Calculated properties

Calculations on Fe4Pd5 [I4/mmm] with HSE06 hybrid DFT (remark: doubtful: it relaxed to a cell whose proportions differ from the given one's by over 8%) yield a heat of formation of -0.30 eV per atom. With RPA@r2SCAN, we obtain for CuIn₂ [Fm3̄m, no. 225] a heat of formation of -0.04 eV per atom.